When KCuCl2F (space group I4/mcm) is calculated with r2SCAN shifted to the HSE06 gap, the RI (long-wavelength limit) is 1.86, the ε$_{∞}$ is 3.45, the n(589 nm) is 1.96, the long-wavelength birefringence is 0.035, the optical birefringence at 589 nm is 0.029 and the Abbe number V$_{d}$ is 9.9.